AsCuO$_{4}$ (C2/m) was studied in r2SCAN+rVV10, where its rms displacement of O along the a axis at 298 K equals 0.093 Å, its rms displacement of O along the b axis at 298 K equals 0.066 Å and its 298 K rms displacement ⟨u_c²⟩^(1/2) of oxygen atoms equals 0.076 Å.
Within r²SCAN, CFO$_{3}$RbSr (P$\bar{6}$m2) is found to have a 298 K rms displacement ⟨u_c²⟩^(1/2) of oxygen atoms of 0.177 Å, an O RMS displacement ⊥ c at 298 K of 0.097 Å, a 298 K rms displacement ⟨u_c²⟩^(1/2) of fluorine atoms of 0.093 Å and a F RMS displacement ⊥ c at 298 K of 0.189 Å.
BaMg3GeN4 (Cm) was studied in r²SCAN, where its rms displacement of Ge along the a axis at 298 K equals 0.059 Å, its rms displacement of Ge along the b axis at 298 K equals 0.063 Å, its 298 K rms displacement ⟨u_c²⟩^(1/2) of germanium atoms equals 0.059 Å, its rms displacement of N along the a axis at 298 K equals 0.075 Å, its rms displacement of N along the b axis at 298 K equals 0.071 Å and its 298 K rms displacement ⟨u_c²⟩^(1/2) of nitrogen atoms equals 0.075 Å.
HfLa$_{2}$O$_{5}$ (C2/c) was studied in r²SCAN, where its rms displacement of La along the a axis at 298 K equals 0.078 Å, its rms displacement of La along the b axis at 298 K equals 0.073 Å, its 298 K rms displacement ⟨u_c²⟩^(1/2) of lanthanum atoms equals 0.068 Å, its rms displacement of Hf along the a axis at 298 K equals 0.063 Å, its rms displacement of Hf along the b axis at 298 K equals 0.060 Å and its 298 K rms displacement ⟨u_c²⟩^(1/2) of hafnium atoms equals 0.060 Å.
Br$_{4}$Cs$_{2}$Cu (Pnma) was studied in r2SCAN+rVV10, where its rms displacement of Br along the a axis at 298 K equals 0.190 Å, its rms displacement of Br along the b axis at 298 K equals 0.222 Å and its 298 K rms displacement ⟨u_c²⟩^(1/2) of bromine atoms equals 0.222 Å.
Within r²SCAN, fergusonite GdO$_{4}$Ta (C2/c) is found to have an rms displacement of O along the a axis at 298 K of 0.079 Å, an rms displacement of O along the b axis at 298 K of 0.077 Å and a 298 K rms displacement ⟨u_c²⟩^(1/2) of oxygen atoms of 0.079 Å.
Tb2S3 (Pnma) was studied in r²SCAN, where its rms displacement of Tb along the a axis at 298 K equals 0.085 Å, its rms displacement of Tb along the b axis at 298 K equals 0.072 Å, its 298 K rms displacement ⟨u_c²⟩^(1/2) of terbium atoms equals 0.084 Å, its rms displacement of S along the a axis at 298 K equals 0.084 Å, its rms displacement of S along the b axis at 298 K equals 0.081 Å and its 298 K rms displacement ⟨u_c²⟩^(1/2) of sulfur atoms equals 0.083 Å.
Within r²SCAN, AgBO2 (I-42d) is found to have a 298 K rms displacement ⟨u_c²⟩^(1/2) of silver atoms of 0.091 Å, an Ag RMS displacement ⊥ c at 298 K of 0.083 Å, a 298 K rms displacement ⟨u_c²⟩^(1/2) of boron atoms of 0.066 Å, a B RMS displacement ⊥ c at 298 K of 0.064 Å, a 298 K rms displacement ⟨u_c²⟩^(1/2) of oxygen atoms of 0.080 Å and an O RMS displacement ⊥ c at 298 K of 0.071 Å.
PbSb2O6-type SrSb2O6 (P-31m) was studied in r²SCAN, where its 298 K rms displacement ⟨u_c²⟩^(1/2) of strontium atoms equals 0.076 Å, its Sr RMS displacement ⊥ c at 298 K equals 0.093 Å, its 298 K rms displacement ⟨u_c²⟩^(1/2) of antimony atoms equals 0.077 Å, its Sb RMS displacement ⊥ c at 298 K equals 0.060 Å, its 298 K rms displacement ⟨u_c²⟩^(1/2) of oxygen atoms equals 0.091 Å and its O RMS displacement ⊥ c at 298 K equals 0.084 Å.
Within r2SCAN+rVV10, CuH$_{2}$O$_{6}$Se$_{2}$ (P2$_{1}$/c) is found to have an rms displacement of Cu along the a axis at 298 K of 0.114 Å, an rms displacement of Cu along the b axis at 298 K of 0.100 Å, a 298 K rms displacement ⟨u_c²⟩^(1/2) of copper atoms of 0.134 Å, an rms displacement of H along the a axis at 298 K of 0.179 Å, an rms displacement of H along the b axis at 298 K of 0.162 Å and a 298 K rms displacement ⟨u_c²⟩^(1/2) of hydrogen atoms of 0.166 Å.
Within r2SCAN+U, HfV2O6 (C2/m) is found to have an rms displacement of O along the a axis at 298 K of 0.100 Å, an rms displacement of O along the b axis at 298 K of 0.091 Å and a 298 K rms displacement ⟨u_c²⟩^(1/2) of oxygen atoms of 0.091 Å.
Within r2SCAN+rVV10, AgCd2AlSe4 (I-42m) is found to have a 298 K rms displacement ⟨u_c²⟩^(1/2) of selenium atoms of 0.131 Å and a Se RMS displacement ⊥ c at 298 K of 0.124 Å.
Within r2SCAN+U, Ba4CoNbO8 (Cmmm) is found to have an rms displacement of Nb along the a axis at 298 K of 0.061 Å, an rms displacement of Nb along the b axis at 298 K of 0.067 Å, a 298 K rms displacement ⟨u_c²⟩^(1/2) of niobium atoms of 0.061 Å, an rms displacement of O along the a axis at 298 K of 0.095 Å, an rms displacement of O along the b axis at 298 K of 0.087 Å and a 298 K rms displacement ⟨u_c²⟩^(1/2) of oxygen atoms of 0.094 Å.
CCdN$_{2}$ (R$\bar{3}$m) was studied in r²SCAN, where its 298 K rms displacement ⟨u_c²⟩^(1/2) of cadmium atoms equals 0.094 Å, its Cd RMS displacement ⊥ c at 298 K equals 0.096 Å, its 298 K rms displacement ⟨u_c²⟩^(1/2) of carbon atoms equals 0.082 Å, its C RMS displacement ⊥ c at 298 K equals 0.098 Å, its 298 K rms displacement ⟨u_c²⟩^(1/2) of nitrogen atoms equals 0.084 Å and its N RMS displacement ⊥ c at 298 K equals 0.116 Å.
Cs$_{2}$NaSb$_{2}$Y (Ibam) was studied in r2SCAN+rVV10, where its rms displacement of Cs along the a axis at 298 K equals 0.176 Å, its rms displacement of Cs along the b axis at 298 K equals 0.161 Å, its 298 K rms displacement ⟨u_c²⟩^(1/2) of cesium atoms equals 0.183 Å, its rms displacement of Na along the a axis at 298 K equals 0.144 Å, its rms displacement of Na along the b axis at 298 K equals 0.173 Å and its 298 K rms displacement ⟨u_c²⟩^(1/2) of sodium atoms equals 0.165 Å.
Within r²SCAN, BaF$_{10}$Ti$_{2}$ (C2/c) is found to have an rms displacement of F along the a axis at 298 K of 0.138 Å, an rms displacement of F along the b axis at 298 K of 0.124 Å and a 298 K rms displacement ⟨u_c²⟩^(1/2) of fluorine atoms of 0.129 Å.
Within r²SCAN, La$_{2}$MoO$_{6}$ (P2$_{1}$/c) is found to have an rms displacement of O along the a axis at 298 K of 0.101 Å, an rms displacement of O along the b axis at 298 K of 0.095 Å and a 298 K rms displacement ⟨u_c²⟩^(1/2) of oxygen atoms of 0.101 Å.
Within r²SCAN, CFN$_{2}$Y (Cmcm) is found to have an rms displacement of N along the a axis at 298 K of 0.091 Å, an rms displacement of N along the b axis at 298 K of 0.076 Å, a 298 K rms displacement ⟨u_c²⟩^(1/2) of nitrogen atoms of 0.088 Å, an rms displacement of F along the a axis at 298 K of 0.082 Å, an rms displacement of F along the b axis at 298 K of 0.096 Å and a 298 K rms displacement ⟨u_c²⟩^(1/2) of fluorine atoms of 0.090 Å.
Within r2SCAN+U, AgF$_{8}$Ni$_{2}$Zn (C2/m) is found to have an rms displacement of Ni along the a axis at 298 K of 0.079 Å, an rms displacement of Ni along the b axis at 298 K of 0.089 Å, a 298 K rms displacement ⟨u_c²⟩^(1/2) of nickel atoms of 0.078 Å, an rms displacement of F along the a axis at 298 K of 0.114 Å, an rms displacement of F along the b axis at 298 K of 0.127 Å and a 298 K rms displacement ⟨u_c²⟩^(1/2) of fluorine atoms of 0.098 Å.
Ba$_{2}$O$_{5}$Re (Pnma) was studied in r²SCAN, where its rms displacement of Ba along the a axis at 298 K equals 0.095 Å, its rms displacement of Ba along the b axis at 298 K equals 0.091 Å, its 298 K rms displacement ⟨u_c²⟩^(1/2) of barium atoms equals 0.091 Å, its rms displacement of Re along the a axis at 298 K equals 0.071 Å, its rms displacement of Re along the b axis at 298 K equals 0.064 Å and its 298 K rms displacement ⟨u_c²⟩^(1/2) of rhenium atoms equals 0.066 Å.
orthorhombic PdSe$_{2}$ was studied in r2SCAN+rVV10, where its rms displacement of Pd along the a axis at 298 K equals 0.079 Å, its rms displacement of Pd along the b axis at 298 K equals 0.079 Å, its 298 K rms displacement ⟨u_c²⟩^(1/2) of palladium atoms equals 0.167 Å, its rms displacement of Se along the a axis at 298 K equals 0.090 Å, its rms displacement of Se along the b axis at 298 K equals 0.087 Å and its 298 K rms displacement ⟨u_c²⟩^(1/2) of selenium atoms equals 0.137 Å.
Within r²SCAN, AlCCo$_{2}$La$_{2}$ (Immm) is found to have an rms displacement of Al along the a axis at 298 K of 0.082 Å, an rms displacement of Al along the b axis at 298 K of 0.090 Å, a 298 K rms displacement ⟨u_c²⟩^(1/2) of aluminum atoms of 0.106 Å, an rms displacement of C along the a axis at 298 K of 0.087 Å, an rms displacement of C along the b axis at 298 K of 0.085 Å and a 298 K rms displacement ⟨u_c²⟩^(1/2) of carbon atoms of 0.112 Å.
orthorhombic perovskite SmScO₃ was studied in r²SCAN, where its rms displacement of O along the a axis at 298 K equals 0.077 Å, its rms displacement of O along the b axis at 298 K equals 0.085 Å and its 298 K rms displacement ⟨u_c²⟩^(1/2) of oxygen atoms equals 0.079 Å.
Within r²SCAN, GaNaO$_{6}$Si$_{2}$ (C2/c) is found to have an rms displacement of Na along the a axis at 298 K of 0.132 Å, an rms displacement of Na along the b axis at 298 K of 0.092 Å, a 298 K rms displacement ⟨u_c²⟩^(1/2) of sodium atoms of 0.107 Å, an rms displacement of Ga along the a axis at 298 K of 0.064 Å, an rms displacement of Ga along the b axis at 298 K of 0.065 Å and a 298 K rms displacement ⟨u_c²⟩^(1/2) of gallium atoms of 0.062 Å.